| Crystal | System | Functional | Remark | Core-level O 1s binding energy (from the vacuum level of the adsorbate-free surface, calibrated to one measured line) [eV] | Core-level O 1s binding-energy shift (relative to the substrate's own line) [eV] | Initial-state part of the O 1s shift (relative to the substrate's own line) [eV] | Final-state (screening) part of the O 1s shift (relative to the substrate's own line) [eV] |
|---|---|---|---|---|---|---|---|
| am-Al$_2$O$_3$ with a surface OH concentration of 7.2 per nm² | surface O atom (bonded to 3 Al; accepting an H bond from O; 2.9 Å below the adsorbate-free surface's top heavy atom) beside intact adsorbed SiH3Cl, coverage 0.90 per nm² | r2SCAN ΔSCF on r2SCAN+rVV10 geometries | its lab check passed, but had no case like this; one small patch, and a learned potential made the glass; the surface is metastable, as it has a lower form; a bond of the surface opens | 536.04 | 0.00 | -0.08 | 0.08 |